Task: estimate the RPBE//rev-vdW-DF2 result for the elementary step Mo(CO)6* → Mo(CO)5* + CO* on Mo(321) at an O precoverage of 10.8 nm⁻² (surface cell area 1.67 nm²) (remark: an adsorbed state may be short-lived; the layer rearranges into a higher form than its reference, and a lower one may exist; the reactant is unbound in this method, so this means little).
Answer: activation barrier from the adsorbed reactant 2.61 eV

Q: What does rev-vdW-DF2 give for the dissociation of adsorbed CH3OH into adsorbed CH3 and adsorbed OH on Rh(211) bearing 1.7 acetylacetonate ligands per nm² (1.78 nm² cell, acac: acetylacetonate) (remark: this method missed its lab check on clean surfaces' barriers)?
A: The activation barrier from the adsorbed reactant is 1.63 eV, the reverse activation barrier from the separately adsorbed products is 2.25 eV and the energy of the transition state relative to the gas-phase reactant is 0.56 eV.

Task: estimate the optB88-vdW//rev-vdW-DF2 result for CHNH2(a) → CNH2(a) + H(a) on RuAl(110)-Al/Ru (remark: the same calculation in rev-vdW-DF2 missed its lab check).
Answer: activation barrier from the adsorbed reactant 0.39 eV

Q: What does RPBE//rev-vdW-DF2 give for the reaction Al(dmap)Cl2* → AlCl2* + dmap* on Al-terminated NiAl(100) (dmap: 1-dimethylamino-2-propoxide) (remark: only an estimate, as no saddle converged; further bonds break past the saddle)?
A: The activation barrier from the adsorbed reactant is 1.18 eV and the energy of the transition state relative to the gas-phase reactant is 0.16 eV.